{"compound": "monoclinic Sn2PtS6", "space_group": "No. 12", "system": "atomically thin sheet, 1 layer thick", "method": "rev-vdW-DF2", "ionization potential [eV]": 6.5}
{"compound": "Rb3HCl2", "system": "(11-20)-oriented slab, ~9 Å thick ({110} of the parent cubic lattice), outermost Rb replaced by K", "method": "GAM", "ionization potential [eV]": 3.8}
{"compound": "monoclinic BeTlCl3 (110)", "space_group": "No. 12", "system": "13.6 Å thick", "method": "DFT (r2SCAN)", "ionization potential [eV]": 7.2}
{"compound": "Rb2In2As2O", "space_group": "C2/m", "system": "(010) surface, 6.4 Å film", "method": "DFT (r2SCAN)", "ionization potential [eV]": 4.1}
{"compound": "SrO2", "space_group": "Cmcm", "system": "(100) surface, 7.7 Å film", "method": "DFT-PBEsol", "ionization potential [eV]": 4.1}
{"compound": "monoclinic K2PbSeTe (010)", "space_group": "No. 11", "system": "13.5 Å thick", "method": "HSEsol", "ionization potential [eV]": 4.3}
{"compound": "tetragonal In2TeS4 (100)", "space_group": "No. 87", "system": "14.5 Å thick", "method": "DFT (r2SCAN)", "ionization potential [eV]": 6.3}
{"compound": "AlSnO3", "space_group": "P-31m", "system": "(10-11) surface, 10.8 Å film", "method": "mBEEF", "ionization potential [eV]": 7.1}
{"compound": "monoclinic WMo4S5Se5", "space_group": "No. 8", "system": "atomically thin sheet, 1 layer thick", "method": "HSE06+D3(BJ)", "remark": "doubtful", "ionization potential [eV]": 6.0}
{"compound": "Pb4CdS5", "space_group": "I4/m", "system": "(001) surface, 8.8 Å film", "method": "hybrid DFT (HSE06)", "ionization potential [eV]": 5.0}
{"compound": "SrTeO4", "system": "(100)-oriented slab, ~8 Å thick, outermost O replaced by S", "method": "hybrid DFT (HSE06)", "ionization potential [eV]": 5.8}
{"compound": "monoclinic Cs2SrPb2Se4 (100)", "space_group": "No. 12", "system": "8.3 Å thick", "method": "BEEF-vdW", "ionization potential [eV]": 4.6}